{"formula": "NiAs-type manganese antimonide", "sg": "P6_3/mmc, No. 194", "xc": "r²SCAN", "mean energy of a set of vacancies [eV]": 1.37}
{"formula": "monoclinic Ag2SnTe2S", "sg": "Cc, No. 9", "xc": "r²SCAN", "calculated band gap [eV]": 0.18}